Simulation summary

Compound & Space group & Functional & Result \\
\hline
Ba$_3$Fe$_2$PtO$_9$ & P6$_3$mc, No. 186 & r²SCAN+U & 2p-projected electron count per O site in the occupied bands 5.1; VBM-referenced center of mass of the occupied O 2p partial DOS -2.74 eV \\
RhSbO$_4$ & P2$_1$/c, No. 14 & HSE06 & calculated VBM–CBM gap 2.41 eV \\
NaNpCl$_5$ & C2/c, No. 15 & r²SCAN+U & Np spin moment magnitude (with SOC) 2.71 Bohr magnetons; total spin moment M$_{spin}$ with spin–orbit coupling (SOC) 2.87 μB per formula unit \\
Ti$_6$ZnSn & Pm$\bar{3}$, No. 200 & r2SCAN & shear modulus μ 61.7 GPa; E-modulus 157 GPa; Poisson's ratio σ 0.27; calculated density 5.73 g/cm³; B 112 GPa; elastic anisotropy (universal index) 0.03 \\
rubidium potassium uranium sulfide (Rb₃K₂US₆) & C2/m & r²SCAN+rVV10 & DOS at E$_F$ with SOC 0.84 per eV per atom \\
Sc3Ag2Ga4 & C2/m & r2SCAN & incompressibility 91 GPa \\
Ti$_2$TaAu & P4/mmm, No. 123 & r2SCAN & L* value 78; color coordinate a* 1; CIELAB b* (+ yellow, − blue) 5; metric chroma C*$_{ab}$ 5 \\
Ti$_3$Te & I$\bar{4}$, No. 82 & r2SCAN & 3d-projected electron count per Ti site in the occupied bands 3.1; normalized first moment of the occupied Ti 3d projected density of states about E$_F$ -1.31 eV; 5s-projected electron count per Te site in the occupied bands 1.6; normalized first moment of the occupied Te 5s projected density of states about E$_F$ -13.32 eV; 5p-projected electron count per Te site in the occupied bands 4.3; normalized first moment of the occupied Te 5p projected density of states about E$_F$ -5.27 eV \\